Cl2H4LuS4Y (space group Pm) was studied in GGA-PBEsol, where its highest Γ-point phonon frequency of the simulation cell equals 2542 cm⁻¹ and its mixing energy relative to LuH2S2Cl and YH2S2Cl in the P21/m structure equals 0.963 meV atom⁻¹.